DFT results

amorphous In-Ga oxide (In:Ga = 1:2), O atom (bonded to 2 In and 1 Ga; 2.55 Å from the defect) at interstitial H (charge -1; as H on metal; nearest metals Ga at 1.5 Å, Ga at 2.1 Å, In at 2.8 Å, Ga at 2.8 Å and In at 2.9 Å); r2SCAN (remark: not checked against measurements; a learned potential made the glass; usually not the lowest form at this charge; without the cell's charged background, about 0.2 eV higher per unit of positive charge; with the core hole its sign may differ); O 1s binding energy shift in the initial-state approximation, relative to the O mean in the pristine film -0.34 eV; initial-state O 1s core-level binding energy shift relative to the same atom in the defect-free structure -0.32 eV
amorphous InGaZnO_x (In/Ga/Zn molar ratio 2/1/2), O atom (bonded to 2 In and 2 Zn; 3.06 Å from the defect) at an O vacancy holding one H (charge -1; as H on metal; the missing O was bonded to 3 In; nearest metals In at 2.1 Å, In at 2.1 Å, In at 2.2 Å, Ga at 3.3 Å and In at 3.3 Å); r2SCAN (remark: not checked against measurements; a learned potential made the glass; metals trap two of the electrons, and in HSE06 such forms are almost never as stable as charge +1; without the cell's charged background, about 0.2 eV higher per unit of positive charge; with the core hole its sign may differ); O 1s binding energy shift in the initial-state approximation, relative to the O mean in the pristine film 0.43 eV; initial-state O 1s core-level binding energy shift relative to the same atom in the defect-free structure -0.04 eV
amorphous InGaZnO_x (In/Ga/Zn molar ratio 1/1/2), O atom (neighbours Zn at 1.95 Å (which has 4 O), Ga at 1.98 Å (5 O), Zn at 2.08 Å (4 O), In at 2.48 Å (6 O)), undefected host, quenched structure no. 6; r2SCAN (remark: not checked against measurements; a learned potential made the glass); O 1s binding energy shift in the initial-state approximation, relative to the O mean in the pristine film -0.27 eV
InGaZnO4 in the amorphous state, O atom (bonded to 4 Zn; 3.64 Å from the defect) at interstitial H (charge +1; as a hydroxyl; nearest metals Zn at 2.3 Å, Zn at 2.5 Å, In at 2.5 Å, In at 2.6 Å and In at 2.8 Å); r2SCAN (remark: not checked against measurements; a learned potential made the glass; without the cell's charged background, about 0.2 eV higher per unit of positive charge; with the core hole its sign may differ); O 1s binding energy shift in the initial-state approximation, relative to the O mean in the pristine film 0.12 eV; initial-state O 1s core-level binding energy shift relative to the same atom in the defect-free structure 0.37 eV
amorphous InGaZnO_x (In/Ga/Zn molar ratio 2/1/1), O atom (bonded to 2 In, 1 Ga and 1 Zn; 3.50 Å from the defect) at an O vacancy holding two H (charge +2; as one H on metal and a hydroxyl; the missing O was bonded to 1 In, 1 Ga and 1 Zn; nearest metals Ga at 1.8 Å, Zn at 2.1 Å, In at 2.1 Å, Ga at 3.0 Å and Zn at 3.6 Å); r2SCAN (remark: not checked against measurements; a learned potential made the glass; includes a lasting rearrangement of the glass; without the cell's charged background, about 0.2 eV higher per unit of positive charge; with the core hole its sign may differ); O 1s binding energy shift in the initial-state approximation, relative to the O mean in the pristine film 0.12 eV; initial-state O 1s core-level binding energy shift relative to the same atom in the defect-free structure 0.21 eV
amorphous InGaZnO_x (In/Ga/Zn molar ratio 5/1/6), O atom (bonded to 1 In and 3 Zn; 2.63 Å from the defect) at an O vacancy (charge +2; the missing O was bonded to 1 In and 3 Zn; nearest metals Zn at 2.0 Å, In at 2.3 Å, Zn at 2.4 Å, Zn at 2.5 Å and In at 3.6 Å); r2SCAN (remark: not checked against measurements; a learned potential made the glass; without the cell's charged background, about 0.2 eV higher per unit of positive charge; with the core hole its sign may differ); O 1s binding energy shift in the initial-state approximation, relative to the O mean in the pristine film 0.15 eV; initial-state O 1s core-level binding energy shift relative to the same atom in the defect-free structure 0.82 eV
amorphous In-Ga-Zn oxide (In:Ga:Zn = 1:3:2), O atom (bonded to 1 In, 1 Ga and 2 Zn; 2.97 Å from the defect) at an O vacancy (charge 0; the missing O was bonded to 1 Ga and 3 Zn; nearest metals Zn at 1.4 Å, Ga at 1.6 Å, Zn at 2.0 Å, Zn at 2.0 Å and Ga at 3.1 Å); r2SCAN (remark: not checked against measurements; a learned potential made the glass; with the core hole its sign may differ); O 1s binding energy shift in the initial-state approximation, relative to the O mean in the pristine film -0.05 eV; initial-state O 1s core-level binding energy shift relative to the same atom in the defect-free structure 0.13 eV
Ga2O3 in the amorphous state, O atom (bonded to 3 Ga; 3.19 Å from the defect) at interstitial H (charge +1; as a hydroxyl; nearest metals Ga at 2.4 Å, Ga at 2.5 Å, Ga at 2.6 Å, Ga at 2.7 Å and Ga at 3.2 Å); r2SCAN (remark: not checked against measurements; a learned potential made the glass; without the cell's charged background, about 0.2 eV higher per unit of positive charge; with the core hole its sign may differ); O 1s binding energy shift in the initial-state approximation, relative to the O mean in the pristine film 0.15 eV; initial-state O 1s core-level binding energy shift relative to the same atom in the defect-free structure 0.02 eV
amorphous InGaZnO_x (In/Ga/Zn molar ratio 5/1/3), O atom (bonded to 3 In and 1 Ga; to 2 In and 1 Ga without the defect; 1.91 Å from the defect) at interstitial H (charge -1; as a hydroxyl; nearest metals In at 2.4 Å, In at 2.6 Å, In at 2.6 Å, Ga at 2.7 Å and In at 3.0 Å); r2SCAN (remark: not checked against measurements; a learned potential made the glass; the structure isn't a minimum in HSE06; it may ionize in a larger cell; metals trap two of the electrons, and in HSE06 such forms are almost never as stable as charge +1; without the cell's charged background, about 0.2 eV higher per unit of positive charge; with the core hole its sign may differ); O 1s binding energy shift in the initial-state approximation, relative to the O mean in the pristine film -0.20 eV; initial-state O 1s core-level binding energy shift relative to the same atom in the defect-free structure -0.04 eV
amorphous In-Zn oxide (In:Zn = 1:3), O atom (bonded to 3 In and 1 Zn; 3.52 Å from the defect) at an O vacancy (charge +2; the missing O was bonded to 1 In and 3 Zn; nearest metals Zn at 2.1 Å, In at 2.2 Å, Zn at 2.3 Å, Zn at 2.4 Å and In at 3.4 Å); r2SCAN (remark: not checked against measurements; a learned potential made the glass; includes a lasting rearrangement of the glass; without the cell's charged background, about 0.2 eV higher per unit of positive charge; with the core hole its sign may differ); O 1s binding energy shift in the initial-state approximation, relative to the O mean in the pristine film 0.48 eV; initial-state O 1s core-level binding energy shift relative to the same atom in the defect-free structure -0.22 eV
amorphous InGaZnO_x (In/Ga/Zn molar ratio 4/1/1), O atom (bonded to 4 In; 3.91 Å from the defect) at an O vacancy (charge 0; the missing O was bonded to 1 In and 2 Ga; nearest metals Ga at 1.4 Å, In at 1.9 Å, Ga at 2.0 Å, In at 3.5 Å and In at 3.6 Å); r2SCAN (remark: not checked against measurements; a learned potential made the glass; with the core hole its sign may differ); O 1s binding energy shift in the initial-state approximation, relative to the O mean in the pristine film 0.31 eV; initial-state O 1s core-level binding energy shift relative to the same atom in the defect-free structure -0.13 eV
amorphous GaZnO_x (Ga/Zn = 1/2), O atom (bonded to 2 Ga and 2 Zn; 3.55 Å from the defect) at an O vacancy (charge +2; the missing O was bonded to 1 Ga and 3 Zn; nearest metals Ga at 2.1 Å, Zn at 2.2 Å, Zn at 2.4 Å, Zn at 3.1 Å and Zn at 3.1 Å); r2SCAN (remark: not checked against measurements; a learned potential made the glass; without the cell's charged background, about 0.2 eV higher per unit of positive charge; with the core hole its sign may differ); O 1s binding energy shift in the initial-state approximation, relative to the O mean in the pristine film 0.82 eV; initial-state O 1s core-level binding energy shift relative to the same atom in the defect-free structure 0.17 eV